First-principles data

We ran r²SCAN on BeZnTe2 (space group P-4m2) and found that its energy of mixing from ZnTe and BeTe in the F-43m structure is 19.23 meV/atom.